Simulation summary

* Cs2PoAt6 (space group No. 225), Al substitutional on Po (AlPo), substituted fraction x = 1/4: r²SCAN+D3(BJ) (remark: doubtful: it includes the strain energy of another functional's geometry) substitutional energy -0.5 eV